Simulation summary

1. cubic BTO in Pm-3m: DFT (PBE) (remark: doubtful: it includes the strain energy of another functional's geometry) energy relative to the P4mm structure 5.34 meV/atom